Simulation summary

Q: What does HSE06 hybrid DFT give for a substitutional Li dopant (LiC) in carbon (space group No. 227) (charge -2, spin 1/2, about C3v symmetry, nucleus: C with 4 C at 1.53 to 1.55 Å, 5.19 Å from the atom with the most spin, mean of 3 alike)?
A: The ¹³C hyperfine A-tensor eigenvalue closest to zero is 5.84 MHz, the intermediate-magnitude principal value of the ¹³C hyperfine tensor is 5.98 MHz, the A(¹³C) principal value (largest in magnitude) is 9.09 MHz and the core spin-polarisation contribution to the ¹³C Fermi contact term is -0.82 MHz.

Task: estimate the HSE06 hybrid DFT result for Mo in an interstitial position (Mo<sub>i</sub>) in 4H-carborundum (4H polytype, charge +1, spin 1/2, about C3v symmetry, nucleus: C with 4 Si at 1.83 to 2.06 Å and 1 Mo at 2.19 Å, 2.19 Å from the atom with the most spin, mean of 3 alike).
Answer: ¹³C hyperfine A-tensor eigenvalue closest to zero -4.34 MHz, intermediate-magnitude principal value of the ¹³C hyperfine tensor -5.87 MHz, A(¹³C) principal value (largest in magnitude) 11.1 MHz and core spin-polarisation contribution to the ¹³C Fermi contact term -6.01 MHz